Calculated properties

Y<sub>2</sub>CoGa<sub>3</sub> (Cm) by DFT-r2SCAN => ρ<sub>calc</sub> 6.497 g/cm3, mean distance to the closest neighbouring atom 2.627 angstrom, unit cell dimension a 10.32 angstrom, b 4.216 angstrom, c lattice constant 7.082 angstrom, β angle of the conventional unit cell 132.3 degrees
ZnLa3O (Pm-3m) by SevenNet-l3i5 (machine-learned potential) (remark: without LO-TO splitting) => ω<sub>max</sub>(Γ) 287 cm^-1
Au<sub>6</sub>As<sub>2</sub>O<sub>6</sub>SeS (R3) by DFT-PBEsol (remark: without LO-TO splitting) => ω<sub>max</sub>(Γ) 1042 cm^-1
Zr<sub>5</sub>Al (Cmmm) by DFT-PBEsol => bulk modulus B<sub>0</sub> 102 GPa
Cu<sub>2</sub>ZnBr<sub>4</sub> (P-42m) by DFT-PBEsol => lowest optical phonon frequency at Γ (imaginary shown as negative) 47.83 cm^-1
Cs<sub>2</sub>HgGeSe<sub>4</sub> (I-42m) by DFT-r2SCAN => atomic volume 33.2 A^3/atom
Pb2ZnO2Cl2 (C2/m) by LDA+U => hole eff. mass (directional harmonic avg.) 1.143 mₑ
Ti2Pt2AlSb (I-42d) by DFT-PBEsol (remark: without LO-TO splitting) => ω<sub>max</sub>(Γ) 336 cm^-1